Computed values

crystal; system; method; remark; result
regular Si–O bond near the SiO2/Si0.75Ge0.25(001) interface, with the Si0.75Ge0.25 strained to Si; 0.8 Å into the amorphous SiO2 from interface 1, total charge 0, reaction: Si-O + H2O → Si-OH + H-O; r2SCAN+rVV10; "one path at one site in one model; the bonds that change differ from those named; not checked against measurements"; "forward barrier 2.08 eV; reverse barrier 0.53 eV; reaction energy (final less initial state) 1.55 eV"
regular Si-N bond in the near-interface region between nitrided SiO2 and the polar faces of 4H-SiC; 0.3 Å into the amorphous SiO2 from interface 1, the Si face, (0001), of 4H-SiC against nitrided SiO2, total charge 0, reaction: Si-N + HF → Si-F + H-N; HISS; "one path at one site in one model; an end point may not be fully relaxed; more than one step, with one saddle converged; the path dips below its start; not checked against measurements"; forward barrier 1.40 eV
a Si dangling bond (backed by two O and one Si) near the interface of SiO2 on Si(110); 1.4 Å into the amorphous SiO2 from interface 1, total charge 0, reaction: Si• + HF → Si-F + H; DFT (r2SCAN); "one path at one site in one model; the released atom ends up bonded, not free; the climb out of an intermediate well exceeds this barrier; more than one step, with one saddle converged; not checked against measurements"; forward barrier 0.18 eV
a Ga dangling bond (backed by three N) near the interface of Al2SiO5 on GaN(0001); 0.9 Å into the GaN from interface 1, the Ga face, (0001), of GaN against Al2SiO5, total charge 0, reaction: among the atoms of Ga• + H2, a step that breaks H-H and forms Ga-H; RPBE; "one path at one site in one model; a more direct path may be much lower; not checked against measurements"; forward barrier 0.67 eV